Computed values

Calculations on a (130) slab of Zr3InN (#63) with r2SCAN+rVV10 yield a surface energy γ of 1.9 J/m2.